DFT results

With DFT-r2SCAN, we obtain for Hf3B2N2 [#194] a D_calc of 12.75 g cm⁻³, a decomposition energy (negative if stable) of 19 meV/atom, an E_coh of 7.40 eV atom⁻¹ and a N(EF) of 0.14 per eV per atom. Calculations on RaNdFe2O5 [#123] with DFT-r2SCAN yield a D_calc of 7.70 g cm⁻³ and a decomposition energy (negative if stable) of 18 meV/atom.